Calculated properties

[HSE06 ΔSCF on r2SCAN geometries] InGaZnO4 in the amorphous state, Zn atom (with a share of the trapped electrons; neighbours O at 2.05, 2.16, 2.17 and 2.24 Å; nearest metal Ga at 2.58 Å; 1.93 Å from the defect) at an O vacancy (charge 0; the missing O was bonded to 2 Ga and 1 Zn; nearest metals Ga at 1.3 Å, Zn at 1.9 Å, Ga at 2.5 Å, Ga at 3.1 Å and Zn at 3.4 Å) (remark: not checked against measurements; a learned potential made the glass): core-level Zn 2p binding-energy shift (relative to its element's mean in the defect-free film) = -0.54 eV